First-principles data

Q: What does SevenNet-0+D3(BJ) (machine-learned potential) give for Cu2InAlO4 (P-3m1)?
A: The VRH shear modulus G is 37.23 GPa, the Young's modulus (Voigt–Reuss–Hill average) is 102.8 GPa, the second-order elastic constant C11 is 173.0 GPa, the second-order elastic constant C12 is 81.57 GPa, the second-order elastic constant C13 is 110.8 GPa and the second-order elastic constant C33 is 480.2 GPa.

Task: estimate the PBEsol result for LiC (Immm).
Answer: electron effective mass 0.56 m_e

Q: What does PBE give for In2GaAlO6 (P-6m2) (+1.5% biaxial strain in the (11-20) plane)?
A: The V/N is 12 A^3/atom.

Q: What does PBE give for an atomically thin sheet of SnSSe (remark: doubtful)?
A: The E_vac − E_CBM is 5.7 eV.